Task: estimate the GW (G0W0 from r2SCAN) result for LiAgGa2S4 (I-42m, #121) (biaxial ε∥ = -1.2%, (001) plane).
Answer: calculated energy band gap 3.0 eV

Task: estimate the HSE06 result for SnPbGe3Si3 (Pm, #6) (biaxial ε∥ = +2%, (001) plane).
Answer: calculated energy band gap 0.0 eV

Q: What does r2SCAN+SOC give for Lu4Ir2AgAuC2 (I4/mmm)?
A: The calculated energy band gap is 0.0 eV.

Task: estimate the HSE12s result for Ba2SrMg (P4/mmm, #123) (lattice fixed to that of Ba2SrZn).
Answer: calculated energy band gap 0.0 eV

Task: estimate the PBEsol+D3(BJ) result for ordered Mg0.5Zn0.5PbAs2 (I-4, #82).
Answer: calculated energy band gap 0.0 eV

Q: What does HSE06 give for Ba4Hf3O10 (I4/mmm, #139) (at 2 GPa)?
A: The calculated energy band gap is 5.2 eV.

Q: What does HSE06 give for CsRbHCl (R3m, #160) (biaxial ε∥ = +0.8%, (0001) plane)?
A: The calculated energy band gap is 4.2 eV.

Task: estimate the HISS result for Hf3S3Se2Te (P3m1, #156) (biaxially strained by +2.25% in the (0001) plane, cell otherwise fixed).
Answer: calculated energy band gap 0.4 eV

Q: What does HSE06 give for MgAl2GeO6 (R3, #146) (lattice fixed to that of MgAl2SnO6)?
A: The calculated energy band gap is 5.6 eV.

Task: estimate the B1WC result for cristobalite-type aluminium orthophosphate (I-4, #82) (biaxial ε∥ = -3%, (001) plane).
Answer: calculated energy band gap 7.6 eV
As measured, unstrained AlPO4 (phase not stated) has an optical gap of 8.1 eV.

Task: estimate the PBEsol result for Mg6Ga3Si2Ge (C2, #5).
Answer: calculated energy band gap 0.0 eV

Q: What does r2SCAN+rVV10 give for Bi2Se3 (dibismuth triselenide) (P-3m1, #164)?
A: The calculated energy band gap is 0.7 eV.
In experiments on Bi2Se3 (phase not stated), the band gap is 0.3 eV (bulk, approximate).

Task: estimate the HSE06 result for TiZn5 (Cmmm, #65) (lattice fixed to that of HfZn5).
Answer: calculated energy band gap 0.0 eV

Task: estimate the HSEsol+SOC result for Zr4CdGa (I422) (+1% uniaxial strain along [110]).
Answer: calculated energy band gap 0.0 eV

Q: What does DD-r2SCANH give for Ba4SSe3 (Pmmm)?
A: The calculated energy band gap is 3.6 eV.

Task: estimate the HSE06+D3 result for Ca2Al2Se5 (P-3m1, #164) (biaxial ε∥ = +1.5%, (0001) plane).
Answer: calculated energy band gap 1.6 eV

Q: What does r²SCAN give for Sc6AgAuIn4 (I4/mmm, #139)?
A: The calculated energy band gap is 0.0 eV.

Q: What does r²SCAN give for Sc4S3O3 (C2, #5)?
A: The calculated energy band gap is 2.5 eV.

Q: What does r2SCAN+rVV10 give for SnClI (C2/m, #12)?
A: The calculated energy band gap is 2.5 eV.

Task: estimate the mTASK result for As2O3 (P31c) (at 2.5 GPa).
Answer: calculated energy band gap 3.9 eV
Experimentally, As2O3 (phase not stated) at ambient pressure has a band gap of 4.0 eV.

Q: What does HSE06+D3(BJ) give for α-gallium monotelluride?
A: The calculated energy band gap is 1.7 eV.
Experiment gives GaTe (C2/m) a band gap of 1.8 eV (monoclinic, direct).

Q: What does HSE12s give for Au3AsTe4 (I-42m, #121) (lattice fixed to that of Cu3AsTe4)?
A: The calculated energy band gap is 0.0 eV.

Task: estimate the GFN1-xTB (tight binding) result for B5N4P (I-4, #82) (uniaxial ε_[001] = +2.4%, ε⊥ = 0).
Answer: calculated energy band gap 5.7 eV

Q: What does evGW0@r2SCAN give for ordered AuBr0.5I0.5 (P-421m, #113) (uniaxial strain ε = -0.5% along [110])?
A: The calculated energy band gap is 2.6 eV.